First-principles data

WCu3 (P6_3/mmc, #194)
functional: MACE-MPA-0 (machine-learned potential)
formation energy: 0.42 eV per atom